Computed values

Q: What does rev-vdW-DF2 give for F* on Cu(110) (fluorine in the energetically favored site, area density 1.8 nm⁻²) (remark: has an imaginary mode, so a lower structure may lie near)?
A: The imaginary vibrational frequency of F in the fixed host (lowest of three modes) is 88 cm⁻¹, the F vib. freq. (fixed host, 2nd highest of 3 modes) is 253 cm-1 and the F local vibrational mode (LVM) frequency, highest of three, host frozen is 360 cm-1.